Simulation summary

When In replacing Cu (In_Cu) in tetragonal CuTi₂S₄ (I4₁/amd) (substituted fraction x = 1/4) is calculated with DFT (PBEsol), the electronic density of states near the Fermi level (within about 0.4 eV) is 0.561 states/eV per atom. When a neutral Ti-site vacancy (V_Ti) in orthorhombic Ti₂ZnSn (Pmmm) (supercell of 32 atoms) is calculated with r2SCAN meta-GGA, the electronic density of states near the Fermi level (within about 0.4 eV) is 0.725 states/eV per atom.